Crystal; System; Functional; Remark; Result
bare ruthenium(0001); "reaction HfCp2Cl2 → C10H9Cl2Hf* + H* (by C-H scission; HfCp2Cl2 = dichlorobis(cyclopentadienyl)hafnium), 1.01 nm² surface unit cell"; r2SCAN+rVV10; other bonds change too; "Bader charge of the reacting Ru atom at the transition state 0.10 e; Bader charge of the reacting C atom at the transition state -0.35 e; Bader charge of the reacting H atom at the transition state -0.03 e"
methylated amorphous SiO2 (a model of SiOCH), with 2.8 Si-CH3 and 1.4 OH per nm², carrying the product of C-H* + RuO4 → C-(RuO4·H)*; reaction RuO2(OH)(μ-O)* + H2 → RuHO(OH)2(μ-O)*, 1.45 nm² surface unit cell; r2SCAN+rVV10; "one patch of a glass that a learned potential made; the slab may have a lower form"; "Bader charge of the reacting Ru atom at the transition state 2.03 e; Bader charge of the reacting O atom at the transition state -0.88 e"
bare Co(0001); "reaction Ru(tmm)(CO)3 → Ru(tmm)(CO)2* + CO* (Ru(tmm)(CO)3 = tricarbonyl(trimethylenemethane)ruthenium) at a full inhibitor layer of aniline (bound by aniline → C6H6N* + ½ H2; 2.0 per nm²), 1.47 nm² cell"; r2SCAN+rVV10; the inhibitors move aside, over an unknown barrier; "Bader charge of the reacting Ru atom at the transition state 0.62 e; Bader charge of the reacting C atom at the transition state 0.60 e"